Simulation summary

| Formula | Symmetry | System | Method | Remark | Result |
|---|---|---|---|---|---|
| Al | Fm-3m | step along [011] on the (100) surface, unreconstructed, one layer high, from the vicinal (5 -1 1) surface with terraces 7.1 Å wide | DFT-PBEsol | such dipoles came out smaller than the few measured ones | dipole moment per step-edge period μ_step (positive for a work function decrease) 0.041 D |
| gas-phase reaction SiCl3OC(CH3)(CHC(CH3)(O)) → SiCl3OC(CH3)(CHC(CH2)(O)) + H | - | - | optB88-vdW//PBE0-D3(BJ) | not checked against measurements | ΔH_rxn at 298 K 368.8 kJ mol⁻¹ |
| water-induced Ge–H bond scission in the GeH(GeH3)2–H cluster model of Ge in aqueous media | - | direct reaction in pure water with 6 more waters included explicitly, no intermediate adduct | ωB97M-V/C-PCM//B3LYP-D4 | this method missed its lab check; ωB97M-V's barriers for Ge and SiGe are far above those from measured etch rates | overall free-energy barrier ΔG‡ (25 °C, largest climb from the reactants or any earlier minimum) 208.4 kJ mol⁻¹; per-bond log10 TST rate (rate in s⁻¹) in water alone at T = 25 °C -23.7 |
| amorphous In-Ga-Zn oxide (In:Ga:Zn = 3:2:1) | - | O atom (neighbours Ga at 2.04 Å (which has 5 O), In at 2.06 Å (6 O), In at 2.15 Å (6 O), In at 2.27 Å (5 O); 2.95 Å from the defect) at an O vacancy (charge +1; the missing O was bonded to 2 In and 2 Ga; nearest metals In at 2.1 Å, Ga at 2.3 Å, In at 2.3 Å, Ga at 2.4 Å and In at 3.0 Å) | HSE06 on r2SCAN geometries | a learned potential made the glass; it may ionize in a larger cell; this form is never the stable one in HSE06 | site-projected s spin magnetisation (PAW sphere) 0.007 electrons; p contribution to the atom's net spin in its projector augmented-wave (PAW) sphere 0.028 electrons |
| CH2CH(O)CH2NC on Ni-terminated δ-Ni2Si(100), axes b < a < c | - | - | RPBE//rev-vdW-DF2 | the same calculation in rev-vdW-DF2 missed its lab check | E_form using CH4, NH3, H2O and H2 gases as references 6.53 eV |
| gaseous Ga(PH3) | - | name: (phosphine)gallium | ωB97X-D3(BJ) | - | Ga–P distance 2.636 angstrom |
| silicon | - | interstitial Mn atom (Mn_i), charge +1, spin 2, about C3v symmetry, nucleus: Si with 4 Si at 2.35 to 2.43 Å and 1 Mn at 2.40 Å, 2.4 Å from the atom with the most spin | r2SCAN on HSE06 geometries | the isotropic part lacks core polarization | ²⁹Si isotropic hf coupling (Axx + Ayy + Azz)/3 10.9 MHz; anisotropic ²⁹Si hyperfine constant b (A∥ = a + 2b) 1.59 MHz |
| polar orthorhombic (Pca21) HfO2 with Ce on 3.12% of the cation sites | - | stress-free, one quasi-random Hf31CeO64 cell | r2SCAN+rVV10 | not checked against measurements | orientationally averaged ε∞ 4.81 |
| CrCp2 adsorbed on hydroxylated α-Al2O3(0001), with 15.3 bridging OH per nm² | - | coverage 0.73 × 10¹⁴ cm⁻², molecular state | r2SCAN+rVV10 | - | net Bader charge of the adsorbate 0.00 e; vacuum energy level shift on adsorption 0.17 eV; adsorbate spin magnetic moment from Hirshfeld partitioning (absolute value) 1.98 μB |
| (2×2)-O_hcp/Ru(0001) at θ_O = 0.25 | - | I atom (bonded to 3 Ru of the surface) of reacted SiH2I2 (split into HISi (on O and Ru), H (on Ru) and I (on Ru)), coverage 0.99 × 10¹⁴ cm⁻² | r2SCAN+rVV10 | other products may be lower | min. I-Ru bond length (to surface) 2.73 angstrom; maximum I–Ru bond distance to the substrate 2.77 angstrom; perpendicular height above the outermost heavy atom of the adsorbate-free substrate 1.1 angstrom |
| cerium-doped Hf0.5Zr0.5O2 in the polar Pca2_1 phase, Ce on 6.25% of cation sites | - | (111) film with εxx = εyy = +1% in the film plane, one quasirandom Hf15Zr15Ce2O64 supercell, monodomain, index 1 for the long axis, index 3 for the polarization direction relative to fluorite | DFT (LDA) | not checked against measurements | stiffness coefficient C11 376 GPa; stiffness coefficient C22 392 GPa; stiffness coefficient C33 379 GPa; stiffness coefficient C23 133 GPa; stiffness coefficient C13 121 GPa; stiffness coefficient C12 152 GPa |
| thin SiOCH layer, melted and quenched, on top of an fcc-Rh(111) surface | - | film areal density 55×10¹⁴ cm⁻², averaged over 2 structural models, A = 100 Å² | LAK + Boltzmann transport | the same calculation in r2SCAN missed its lab check; a learned potential made the layer | 1 - p (0 for a specular surface) 0.887; thickness-normalised excess resistivity Δρ·d for one surface of a thick film 4.59 μΩ cm nm |